Simulation summary

* Aurivillius-phase SBT (Cmc21, no. 36): r²SCAN flatness of the equilibrium shape 1.03
* Cu2BeSnTe4 (copper beryllium tin telluride) (I-42m, no. 121), (211)-oriented surface: r²SCAN+rVV10 surface energy 0.53 J/m2
* HfCd7Sb16 (hafnium cadmium antimonide) (I222, no. 23), (213)-oriented surface: r²SCAN+rVV10 surface energy 0.47 J/m2
* YCr8Ti7F48 (P-1): r²SCAN+U calculated band gap 1.29 eV
* Cu3VSe3S (R3m), elements: metals: r²SCAN energy of the cheapest swap of two unlike atoms 2.59 eV
* RhGa5 (I4/mcm), (110) surface: r²SCAN surface energy 0.83 J/m2
* Sc6Te2S3 (C2/m): r²SCAN elongation of the equilibrium shape 1.02, flatness of the equilibrium shape 1.02, share of the equilibrium shape on its main form of face 65 %, mean surface energy of the equilibrium shape 0.562 J/m², formation energy of a 5 nm particle -1.451 eV per atom, sphericity of the equilibrium shape 0.81
* Na2PbNiO4 (P2/m): r²SCAN bulk modulus 104 GPa